Computed values

[r²SCAN] monoclinic La₈RhGa₂ (space group #12): ε2 at 3 eV excluding the intraband (Drude) term = 14, ε2 at 5 eV excluding the intraband (Drude) term = 5.0
[r²SCAN] orthorhombic Sr₄AgAu₃ (space group #25): ħω_p = 4.06 eV, rms electron group velocity at EF = 5.47 ×10⁵ m/s, resistivity–mean free path product (ρλ) = 18.4 ×10⁻¹⁶ Ω m², minimum plasma frequency = 3.35 eV, largest intraband plasma frequency = 4.78 eV, resistivity–mean free path product along the best axis = 14.0 ×10⁻¹⁶ Ω m²
[r²SCAN] Zr4C2ON (space group P2/m): minimum zirconium–carbon bond distance d_min = 2.27 angstrom, minimum zirconium–nitrogen bond distance d_min = 2.34 angstrom, minimum zirconium–oxygen bond distance d_min = 2.39 angstrom
[r²SCAN] monoclinic La₈ZnGa₂ (space group #12): incompressibility = 34 GPa